With r2SCAN on r2SCAN+rVV10 geometries, we obtain for a surface O atom (bonded to Si, and to Ga of the adsorbate; 0.4 Å below the adsorbate-free surface's top heavy atom) beside the adsorbed product of the step O-H* + (O)2GaEt* → (O)3Ga* + C2H6 (earlier: GaEt3 binds at O-H and loses Et as C2H6, then the grafted group loses Et as C2H6 to another O-H) on amorphous SiO2 with a surface OH density of 4.1 nm⁻² (surface coverage 0.69 nm⁻²) (remark: one small patch, and a learned potential made the glass; the surface is metastable, as it has a lower form; the product may have lower forms) a Bader charge of O (ground state) of -1.42 e and a Bader charge of O (with the core hole, counting its charge) of -0.80 e.
With B2GP-PLYP-D3(BJ)//ωB97X-D3(BJ), we obtain for gaseous SiH(NEt2) (name: (diethylamido)hydridosilicon) (remark: not checked against measurements; more diffuse functions might bind the anion more) an adiabatic electron affinity of 0.02 eV and an anion vertical detachment energy of 0.07 eV.
Calculations on the I_2 stacking fault on (0001) in zinc monoxide (ZnO) in #186 (ε_⊥ = −3% (tension positive), energies as enthalpies at the resulting constant normal stress) with r2SCAN yield an expansion normal to the fault of 0.035 Å and a step in an electron's potential energy across the fault (going towards the cation face) of -0.236 eV.
Calculations on rock salt ZnO with Ti on 2.08% of the cation sites and compensating vacancies on 2.08% of the cation sites (stress-free, one quasi-random Zn46TiO48 cell) with HSE06 on r2SCAN+rVV10 geometries (remark: the same calculation in r2SCAN+rVV10 missed its lab check) yield an energy relative to the wurtzite phase of 222.9 meV per formula unit.
With r2SCAN-D4//ωB97X-D3(BJ), we obtain for the dissociative (e,2e) reaction of gas-phase MnOCl leading to neutral MnO and the Cl⁺ ion (remark: not checked against measurements) a thermochemical threshold energy at 0 K of 16.55 eV.
Calculations on the P–H complex (P_N–H_i) in wurtzite gallium mononitride in #186 (charge +1, Cs symmetry, local vibrational mode: the 4th highest of 6 found about its light atoms, in a phonon gap) with r2SCAN (remark: its lab check passed, but had no case like this; the structure may be metastable in r2SCAN) yield an isotope shift of the harmonic wavenumber (D in place of the defect's H) of -91.3 cm-1, a harmonic H/D wavenumber ratio (D in place of the defect's H) of 1.220 and an isotope shift of the harmonic wavenumber (¹⁵N in place of ¹⁴N at an N 1.02 Å from the defect's H) of -6.3 cm-1.
With ωB97M-V//ωB97X-D3(BJ), we obtain for the gas-phase ion-pair formation e⁻ + EtNH2 → C2H5⁺ + NH2⁻ + e⁻ (parent molecule: ethylamine) (remark: not checked against measurements) a thermochemical threshold energy at 0 K of 10.92 eV.
With r2SCAN, we obtain for an O atom (bonded to 2 Ga and 2 Zn; 3.75 Å from the defect) at interstitial H (charge +1; as a hydroxyl; nearest metals In at 2.5 Å, In at 2.7 Å, In at 2.7 Å, Zn at 2.7 Å and Ga at 2.7 Å) in melt-quenched amorphous InGaZnO4 (quench rate 3 K/ps) (remark: not checked against measurements; a learned potential made the glass; without the cell's charged background, about 0.2 eV higher per unit of positive charge; with the core hole its sign may differ) an initial-state O 1s binding-energy shift (relative to its element's mean in the defect-free film) of 0.88 eV and an initial-state O 1s binding-energy shift (relative to the same atom without the defect) of 0.06 eV.
With LAK on r2SCAN geometries, we obtain for an O atom (bonded to 3 Ga; 2.96 Å from the defect) at an O vacancy (charge 0; the missing O was bonded to 3 Ga; nearest metals Ga at 1.5 Å, Ga at 1.7 Å, Ga at 2.0 Å, Ga at 2.8 Å and Ga at 3.1 Å) in amorphous Ga2O3 (remark: such values missed their lab check; a learned potential made the glass) a quadrupole coupling C_Q of ¹⁷O of 4.91 MHz.
With PBE0-D3(BJ)//ωB97X-D3(BJ), we obtain for the formation of WO(NH2NH)(OH)Cl2 from WO2Cl2 and N2H4 via gas-phase addition (remark: not checked against measurements) an activation enthalpy at 298 K (from separated reactants, singlet path) of 27.7 kJ/mol.
With r2SCAN ΔSCF, we obtain for a Zn atom (neighbours O at 1.98, 2.02, 2.03, 2.10 and 2.25 Å; nearest metal Zn at 2.92 Å) in non-crystalline In–Ga–Zn oxide with [In]:[Ga]:[Zn] = 5:1:6 (quenched, defect-free, sample ID 1) (remark: not checked against measurements; a learned potential made the glass) a core-level Zn 2p binding-energy shift (relative to its element's mean in the defect-free film) of -0.21 eV.
With HSE06 on r2SCAN geometries, we obtain for an O atom (bonded to 3 In; to 4 In without the defect; 2.74 Å from the defect) at an O vacancy (charge +2; the missing O was bonded to 3 In; nearest metals In at 2.5 Å, In at 2.7 Å, In at 2.8 Å, In at 2.9 Å and In at 3.6 Å) in a-In2O3 (remark: such values missed their lab check; a learned potential made the glass) a quadrupole coupling C_Q of ¹⁷O of 5.42 MHz.
Calculations on the gas-phase reaction TiCl(NH2)3 → TiCl(NH2)2 + NH2 with PBE0-D3(BJ) (remark: not checked against measurements) yield a bond dissociation enthalpy at 298 K of 339.0 kJ/mol and a reaction entropy at 298 K and 1 bar of 172 J/(mol K).
With PBEsol, we obtain for Co_1 on Ir(111) (remark: the same calculation in r2SCAN+rVV10 missed its lab check on metal adatoms) an adsorption energy from the free atom (negative if bound) of -4.646 eV.
Calculations on the reaction Rh(CH2CHCHCH2)(Cp)* → Rh(CH2CHCCH2)(Cp)* + H* on Rh(211) with rev-vdW-DF2 (remark: this method missed its lab check) yield an activation barrier from the adsorbed reactant of 0.98 eV and an energy of the transition state relative to the gas-phase reactant of -2.86 eV.
Calculations on the gas-phase reaction Co(acac)(C2H4)2 → Co(C2H4)2 + acac (acac: acetylacetonato) with r2SCAN-D4//PBE0-D3(BJ) (remark: not checked against measurements; a ground state's spin is unsure) yield a bond dissociation enthalpy at 298 K of 330.5 kJ/mol.